Calculated properties

Formula & Case & Theory & Remark & Segregation energy relative to the film center (negative = favorable) [eV per Al] \\
\hline
a free-standing (010) film of 6 cation layers cut from polar orthorhombic (Pca21) HfO2 & polar axis c, 2×1 cell, bare, doped with 1 Al for Hf and 1 interstitial H per 53 Å² cell, dopants in the outermost cation layer at the face with the higher vacuum level before doping & r2SCAN+rVV10 & this method missed its lab check & -1.432 \\
vacuum-separated ZrO2 (001) slab containing 6 cation planes and constructed from the non-centrosymmetric orthorhombic structure (space group Pca2_1) & polar axis c, 1×2 cell, with 2 × (OH⁻ added on the positive face and H⁺ added on the negative face), doped with 1 Al for Zr and 1 F for O per 53 Å² cell, dopants in the outermost cation layer at the polarization's positive face & PBEsol on r2SCAN+rVV10 geometries & the same calculation in r2SCAN+rVV10 missed its lab check; includes a rearrangement of a face with the dopants in the middle & -0.799 \\
a free-standing (110) film of 6 cation layers cut from rutile (P42/mnm) TiO2 & 2×1 cell, bare, doped with 1 Al for Ti and 1 F for O per 38 Å² cell, dopants in the outermost cation layer & r2SCAN on r2SCAN+rVV10 geometries & the same calculation in r2SCAN+rVV10 missed its lab check & -0.112 \\